Calculated properties

monoclinic CuGaSiSe₄ (space group C2) / r2SCAN / lattice constant a: 7.964 Å / b: 10.28 Å / cell length c: 5.631 Å / crystallographic density Dx: 4.863 g/cc / mean distance to the closest neighbouring atom: 2.330 Å [lab value: CuGaSiSe4 (tetragonal): density 4.74 g/cm³]
CaSn2Bi2 (space group R-3m), -2% biaxial strain in the (10-10) plane / r2SCAN / lattice constant a: 4.563 Å / cell length c: 26.86 Å / crystallographic density Dx: 7.278 g/cc / mean distance to the closest neighbouring atom: 3.067 Å / smallest first-neighbour distance of bismuth: 3.022 Å / longest center-to-vertex distance in the Bi coordination polyhedron: 3.266 Å
La2Pt3ZnSn4 (space group P-4m2), -1.5% biaxial strain in the (001) plane / r2SCAN / lattice constant a: 4.508 Å / cell length c: 11.14 Å / crystallographic density Dx: 10.29 g/cc / mean distance to the closest neighbouring atom: 2.810 Å / smallest first-neighbour distance of tin: 2.624 Å / longest center-to-vertex distance in the Sn coordination polyhedron: 2.700 Å
Pb5S2SeTe2 (space group I4mm) / HSE06 / lattice constant a: 4.411 Å / cell length c: 32.03 Å / crystallographic density Dx: 7.645 g/cc / mean distance to the closest neighbouring atom: 2.927 Å
tetragonal Sc₅PSe₄ (space group I4/m), 4 GPa / r2SCAN / lattice constant a: 8.506 Å / cell length c: 5.358 Å / crystallographic density Dx: 4.897 g/cc / mean distance to the closest neighbouring atom: 2.597 Å / smallest first-neighbour distance of phosphorus: 2.507 Å / longest center-to-vertex distance in the P coordination polyhedron: 2.679 Å
monoclinic Ca₄FeNi₂C₅ (space group C2/m), (001)-plane biaxial strain: +3% / PBEsol (remark: not the ground state) / lattice constant a: 11.31 Å / b: 3.846 Å / cell length c: 9.471 Å / crystallographic density Dx: 3.471 g/cc / mean distance to the closest neighbouring atom: 1.893 Å / smallest first-neighbour distance of calcium: 2.535 Å
rhombohedral TiNbMo₂O₆ (space group R3), 10 GPa / r2SCAN / lattice constant a: 4.860 Å / cell length c: 15.54 Å / crystallographic density Dx: 6.718 g/cc / mean distance to the closest neighbouring atom: 2.002 Å / smallest first-neighbour distance of titanium: 1.941 Å / longest center-to-vertex distance in the Ti coordination polyhedron: 2.064 Å
tetragonal NbRu₅CoAl₅ (space group I4̄m2) / r2SCAN / lattice constant a: 4.238 Å / cell length c: 17.93 Å / crystallographic density Dx: 8.168 g/cc / mean distance to the closest neighbouring atom: 2.575 Å / smallest first-neighbour distance of aluminum: 2.550 Å / longest center-to-vertex distance in the Al coordination polyhedron: 3.064 Å
orthorhombic LaOsAl₄ (space group Pmma) / r2SCAN / lattice constant a: 7.812 Å / b: 4.196 Å / cell length c: 7.099 Å / crystallographic density Dx: 6.237 g/cc / mean distance to the closest neighbouring atom: 2.625 Å / smallest first-neighbour distance of osmium: 2.391 Å
hexagonal NbS (space group P6̄m2) / r2SCAN / lattice constant a: 3.301 Å / cell length c: 3.313 Å / crystallographic density Dx: 6.639 g/cc / mean distance to the closest neighbouring atom: 2.525 Å / smallest first-neighbour distance of niobium: 2.525 Å / longest center-to-vertex distance in the Nb coordination polyhedron: 2.525 Å [lab value: a = 3.32, c = 3.23 Å (WC type, S-poor, in equilibrium with Nb, X-ray powder diffraction)]
tetragonal Nb₅CrMn₄ (space group P4/mmm), (001)-plane biaxial strain: -3% / PBEsol / lattice constant a: 2.944 Å / cell length c: 15.51 Å / crystallographic density Dx: 9.095 g/cc / mean distance to the closest neighbouring atom: 2.593 Å / smallest first-neighbour distance of chromium: 2.606 Å / longest center-to-vertex distance in the Cr coordination polyhedron: 2.606 Å
hexagonal GaB₂As₃ (space group P6₃mc) / r2SCAN / lattice constant a: 3.564 Å / cell length c: 18.01 Å / crystallographic density Dx: 5.298 g/cc / mean distance to the closest neighbouring atom: 2.139 Å / smallest first-neighbour distance of arsenic: 2.078 Å / longest center-to-vertex distance in the As coordination polyhedron: 2.429 Å
Ti2TaNbNi2Al10 (space group I4/mmm) / PBEsol / lattice constant a: 5.347 Å / cell length c: 16.80 Å / crystallographic density Dx: 5.233 g/cc / mean distance to the closest neighbouring atom: 2.672 Å
tetragonal Ni₃Ga (space group I4/mmm) / r2SCAN / lattice constant a: 3.646 Å / cell length c: 6.657 Å / crystallographic density Dx: 9.223 g/cc / mean distance to the closest neighbouring atom: 2.469 Å
monoclinic Fe₂Pt₅Ni₃ (space group C2/m), -2% uniaxial strain parallel to [010] / PBEsol / lattice constant a: 8.483 Å / b: 3.595 Å / cell length c: 8.564 Å / crystallographic density Dx: 16.07 g/cc / mean distance to the closest neighbouring atom: 2.570 Å / smallest first-neighbour distance of nickel: 2.543 Å
monoclinic ordered CdHf₀.₅Zr₀.₅N₂ (space group P2/m) / r2SCAN / lattice constant a: 5.720 Å / b: 3.302 Å / cell length c: 5.738 Å / crystallographic density Dx: 8.944 g/cc / mean distance to the closest neighbouring atom: 2.279 Å